Calculated properties

At the r2SCAN level, YCu<sub>2</sub>Se<sub>3</sub> (C2/m) shows an ε<sub>1</sub> at 633 nm of 5.4 and an imaginary part of the dielectric function at 633 nm of 1.4.